First-principles data

At the r2SCAN meta-GGA level, OsFeC8O8 in C2/m, #12 (remark: doubtful: it includes the strain energy of another functional's geometry) shows a mixing enthalpy with respect to Ibam OsC4O4 and Ibam FeC4O4 of -0.098 meV/atom.